Simulation summary

Compound; Space group; System; Functional; Remark; Result
triclinic Tl4C2Se5S; P1; -; PBEsol; -; "direction-averaged hole mass m_h (harmonic mean) 0.791 m_0; alloy formation enthalpy from the C2/c parent compounds Tl2CS3 and Tl2CSe3 -1.470 meV/atom"
monoclinic magnesium zinc oxide MgZn6O7; Cm; neutral interstitial H, 28-atom cell, from the pure elements; HSE06; doubtful: it includes the strain energy of another functional's geometry; defect formation energy 1.91 eV
monoclinic ordered HfS1.5Te0.5; Pm; nanosheet, 1 layer; r2SCAN+D3(BJ); -; theoretical energy band gap 0.26 eV
tetragonal manganese silver sulfide MnAg3S4; I-42m; (100) facet, 8.4 Å film; HSE12s; doubtful: this k-mesh is coarse for a metal; work function Φ 6.01 eV
monoclinic Ca2ZnNSb; P21/m; -; r2SCAN; -; volume per atom 21.9 Å^3/atom
monoclinic Sb4O5Cl2; P21/c; Cl-site Se, 1 in 8; r2SCAN; -; energy of substitution 2.47 eV
rhombohedral intermetallic Sc4PtCu2Ga; R-3m; (10-10) facet, 6.6 Å film; r2SCAN+SOC; -; average DOS within approximately ±0.2 eV of the Fermi level 0.641 states/eV per atom
monoclinic La4As2SbBi; P2/m; -; r2SCAN+D3(BJ); -; average DOS within approximately ±0.4 eV of the Fermi level 0.130 states/eV per atom
In2Ga4Te5Se; Cm; sheet, 2 layers; rVV10; -; direction-averaged hole mass m_h (harmonic mean) 1.098 m_0
MgZn4O5; Immm; (010) surface, 6.4 Å film; TASK; -; VBM depth below vacuum 4.71 eV
trigonal TaMo3S7Te; P3m1; -; HSE12s; -; average DOS within approximately ±0.4 eV of the Fermi level 0.182 states/eV per atom
orthorhombic intermetallic TiNbWRu; Pmmm; neutral Nb-on-Ru antisite, 32-atom cell; LDA; -; average DOS within approximately ±0.4 eV of the Fermi level 0.698 states/eV per atom